| formula | symmetry | method | remark | energy of mixing from LaCo2As2 and LaCo2Sb2 in the I4/mmm structure [meV/atom] |
|---|---|---|---|---|
| Co$_{2}$LaSbAs | Fmm2 | WC | doubtful: it includes the strain energy of another functional's geometry | 6.278 |